Simulation summary

Q: What does a mean-field microkinetic model on rev-vdW-DF2 (worse than guessing on published processes) give for [Cu(Me-amd)]2/H₂O₂ thermal ALD of Cu on Cu(111) (doses: 10 Pa for 2 s then 100 Pa for 10 s, with 5 s purges, Me-amd: N,N'-dimethylacetamidinate) (remark: this model missed its lab check; the precursor already loosens a ligand as it lands; the model has no sink for the precursor's carbon, so any that stays limits growth; saturation is unsure, as dense layers rebuild the surface; unlimited, CVD-like growth from an endless supply of gas)?
A: The net Cu GPC at 300 °C is 23000 atoms/nm².